First-principles data

crystal	symmetry	functional	magnetic moment [μB/atom]
Mg4Sc5Ni	P4/mmm, tetragonal	r²SCAN+rVV10	0.00